DFT results

hexagonal AcCsO2 (#194)
functional: GGA-PBEsol
remark: doubtful: two programs disagree under PBEsol
double refraction (ne − no): -0.064

hexagonal Mg3BN3 (#176)
functional: GGA-PBEsol
double refraction (ne − no): -0.282